First-principles data

Compound; Space group; Case; Theory; Result
AsTeI; P3m1; -; DFT-r2SCAN; mean electron mass 0.55 m_e
Zr-Co-Al compound Zr6CoAl2; P-62m; -; DFT-r2SCAN; energy of formation -0.33 eV/atom
Pb4B5P5O24; C2; -; r²SCAN, of the electrons alone, at long wavelengths; "refractive index 1.749; birefringence 0.013"
As3P; R3m; wavelength: 633, thickness: 10; DFT-PBEsol; "mean absorption of a small sphere in water from 400 to 700 nm 6.0 μm² per μm³; mean absorption of a small sphere in water from 700 to 1350 nm 2.2 μm² per μm³; mean ε2 of the transitions between bands from 800 to 2500 nm 61.6"